* AlGaO3 in #161, (11-20) slab, 4.9 Å thick film: PET-OMAD-S (machine-learned potential) E_surf 1.7 J m⁻²
* Al3Ni in #62, (010) slab, 11.1 Å thick film: PET-OMat-S (machine-learned potential) E_surf 1.4 J m⁻²
* B20 CoGe in #198, (001) slab, 4.6 Å thick film: DFT-PBEsol E_surf 1.6 J m⁻²
* PbCd in #187, (11-20) slab, 10.2 Å thick film: DFT-PBEsol E_surf 0.4 J m⁻²
* Ta2ZrC3 in #139, (001) slab, 13.5 Å thick film: DFT (LDA) (remark: doubtful: it includes the strain energy of another functional's geometry) E_surf 2.1 J m⁻²
* GeSiO4 in Pc, (010) surface, 21.2 Å film: DFT-PBE (remark: doubtful: it includes the strain energy of another functional's geometry) E_surf 1.4 J m⁻²
* YNaF4 in #166, (11-20) slab, 3.9 Å thick film: PET-MAD-S 1.6 (machine-learned potential) E_surf 0.5 J m⁻²
* Al3ScO6 in #164, (10-10) slab, 8.2 Å thick film: DFT-PBEsol (remark: doubtful: it includes the strain energy of another functional's geometry) E_surf 1.4 J m⁻²
* Al2NP in #156, (11-20) slab, 5.2 Å thick film: revPBE+D3(BJ) (remark: doubtful: it includes the strain energy of another functional's geometry) E_surf 1.2 J m⁻²
* fluorite-type LuH2, (110) slab, 10.6 Å thick film: revPBE+D3(BJ) (remark: doubtful: it includes the strain energy of another functional's geometry) E_surf 1.7 J m⁻²
* tetragonal SiS2 in I-42d, (110) surface, 9.5 Å film: MACE-MPA-0 (machine-learned potential) E_surf 0.5 J m⁻²
* Al6MoTi in #12, (010) slab, 3.8 Å thick film: DFT-PBE E_surf 1.8 J m⁻²
* AgSrAs in #194, (11-20) slab, 8.9 Å thick film: DFT (LDA) E_surf 1.0 J m⁻²
* VN in F-43m, (110) surface, 10.8 Å film: DFT (LDA) E_surf 2.0 J m⁻²
* Al2PdAg in #225, (110) slab, 6.6 Å thick film: EAM (force field) E_surf 1.1 J m⁻²
* FeCo in #221, (110) slab, 15.4 Å thick film: EAM (force field) E_surf 1.8 J m⁻²
* Al3AuLa in #107, (100) slab, 4.4 Å thick film: MACE-MPA-0 (machine-learned potential) E_surf 1.1 J m⁻²
* AlGaP2 in #160, (11-20) slab, 5.8 Å thick film: DFT-PBE (remark: doubtful: it includes the strain energy of another functional's geometry) E_surf 0.9 J m⁻²
* TiZrHfN3 in #44, (010) slab, 9.0 Å thick film: DFT-PBE E_surf 1.4 J m⁻²
* GaInN2 in #156, (11-20) slab, 6.7 Å thick film: PET-MAD-S 1.6 (machine-learned potential) E_surf 1.4 J m⁻²
* Li4Cl3Br in #166, (11-20) slab, 7.4 Å thick film: PET-OMat-S (machine-learned potential) E_surf 0.2 J m⁻²
* CoVSi in #62, (010) slab, 7.1 Å thick film: DFT-r2SCAN (remark: doubtful: it includes the strain energy of another functional's geometry) E_surf 3.2 J m⁻²
* Al5PAs4 in #8, (010) slab, 8.0 Å thick film: DFT-PBE (remark: doubtful: it includes the strain energy of another functional's geometry) E_surf 0.7 J m⁻²
* Hg3STe2 in P3m1, (11-20) surface, 8.9 Å film: PET-MAD-S 1.6 (machine-learned potential) (remark: doubtful: the cells may differ in a second way, such as a distortion that only some of them made, so their differences needn't come from the stated change) E_surf 0.1 J m⁻²